DFT results

PBEsol gives BaSrTi2O6 [P4/mmm] (-0.8% uniaxial strain along [110]) a lattice constant a of 3.924 Å, a lattice constant c of 7.885 Å, a density of 5.698 g/cm³, a mean distance to the nearest neighbour of 2.115 Å, a shortest distance from O to its first shell of neighbours of 1.932 Å and a longest distance from O to its first shell of neighbours of 2.010 Å.